| crystal | symmetry | system | theory | remark | result | experimental value |
|---|---|---|---|---|---|---|
| RbSn3As3 | Pnma | temperature: 900, bands: hse06, carriers: holes, doping: 19 | perturbation theory (r²SCAN) | - | optical dielectric constant (AMSET input) 11.3 | - |
| Ca2TiRuO6 | P21/c | gap: HSE06, wavelength: 365, period: 100, width: 30, height: 150 | Meep, on r²SCAN | - | extinction ratio of the wire-grid polariser at a wavelength of 365 nm 12.6 dB; wire-grid transmission for the passed polarisation at 365 nm 72 % | - |
| AgHg2InSe4 | I-42m | temperature: 300 | Boltzmann equation in the hybrid HSE06 | k-mesh untested | average lattice thermal conductivity at 300 K from the Boltzmann transport equation (HSE06) 0.77 W/mK; HSE06 Boltzmann-transport lattice thermal conductivity κ_l along the poorest-conducting direction at 300 K 0.72 W/mK; κ_L anisotropy (max/min) at 300 K from the HSE06 phonon BTE 1.11 | - |
| double perovskite Nd2NiMnO6 | - | - | r²SCAN+U | 4f moments left out | maximum atomic magnetic moment μ_max 2.73 Bohr magnetons; net magnetization 0.51 T; energy by which FM order is favored over the best competing order 26 meV per magnetic atom | - |
| SrTeO4 | Pbcn | - | r²SCANh | - | static k value 9 | - |
| double perovskite Tb2NiMnO6 | - | - | r²SCAN+U | - | fraction of the positive contribution to thermal expansion canceled by modes with negative Grüneisen parameters at 300 K (r2SCAN+U) 0.00 %; r2SCAN+U full-QHA orientation-averaged linear expansion coefficient α_L(300 K) 7.7 ×10⁻⁶ K⁻¹ | - |
| MnCo2Ga4 | P4/mmm | - | DFT-r2SCAN | - | shear modulus 66 GPa; Young's modulus 165 GPa | - |
| CsAgO | I4/mmm | - | DD-r²SCANH with spin-orbit coupling | - | DD-r2SCANH minimum direct gap minus fundamental gap 0.00 eV | - |
| Al3Si | Pm-3m | - | DFT-r2SCAN | - | mass per unit volume 2.95 g cm⁻³; energy relative to the most stable decomposition products 155 meV per atom; crystal binding energy relative to isolated atoms 3.71 eV/atom; DOS(E_F) 0.36 per eV per atom | - |
| NaPaO3 | Pm-3m | - | DFT-r2SCAN | - | atomic volume 16 Å³ per atom | - |
| Sc12Co6Al | Im-3 | - | DFT-r2SCAN | - | E_form -0.2 eV/atom | - |
| BaAu3Cd2 | Pnma | (011) surface | DFT-r2SCAN | - | γ_surf 0.7 J m⁻² | - |
| LaZn3As3 | Pnma | - | DFT-HSE06 | - | κ_L along a at 300 K (HSE06, BTE) 1.18 W/mK; b-axis lattice thermal conductivity at 300 K (HSE06, phonon BTE) 2.60 W/mK; BTE-predicted c-direction phonon thermal conductivity κ_ph at 300 K in HSE06 1.48 W/mK; MFP below which phonons contribute 50% of κ_lat at 300 K (HSE06, BTE) 29.7 nm; isotropic average of κ_l at 300 K in the absence of isotopic disorder (HSE06 Boltzmann transport calculation) 1.76 W/mK; τ_4ph⁻¹/τ_tot⁻¹ for heat-carrying phonons at T = 300 K (HSE06, Boltzmann equation) 7.0 % | - |
| X2-Y2SiO5 | - | - | HSE06, of the electrons alone, at long wavelengths | - | birefringence δ 0.022; n 1.775 | refractive index 1.8 (at 420 nm, at emission peak wavelength) |
| ScRh6P4(20-21) surface | P-6 | - | DFT-r2SCAN | - | γ_surf 1.5 J m⁻² | - |
| AgInS2 | Pna21 | - | DFT-r2SCAN | - | phononic thermal conductivity κ_ph parallel to the crystallographic a axis at 300 K from the BTE at the r2SCAN level 0.84 W/mK; b-axis lattice thermal conductivity at 300 K from the Boltzmann transport equation with r2SCAN 0.91 W/mK; lattice thermal conductivity κ_L in the c direction at 300 K from the phonon BTE with the r2SCAN functional 1.02 W/mK; phonon MFP at 50% of cumulative κ_L at 300 K from the Boltzmann transport equation with r2SCAN 31.4 nm; average LTC at 300 K excluding isotope scattering, from r2SCAN Boltzmann transport calculations 0.93 W/mK; 4-phonon to total scattering rate ratio for heat-carrying modes (phonon BTE, r2SCAN, 300 K) 31.0 % | - |